Compound, Theory, Remark, "Effective gate work function φ_m,eff [eV]"
amorphous HfSiO4/CdIr interface, r2SCAN, a learned potential made the glass; this method failed a lab check: effective work function on HfO₂, 4.208